We ran HSE06 on r2SCAN geometries on an O atom (bonded to 2 In and 2 Zn; 2.70 Å from the defect) at an O vacancy (charge +2; the missing O was bonded to 2 Ga and 3 Zn; nearest metals Zn at 2.1 Å, Ga at 2.2 Å, Zn at 2.4 Å, Zn at 2.4 Å and Ga at 2.8 Å) in underdense amorphous InGaZnO4 of density 5.53 g/cm³ (remark: such values missed their lab check; a learned potential made the glass; includes a lasting rearrangement of the glass) and found that its ¹⁷O QCC (C_Q) is 4.47 MHz.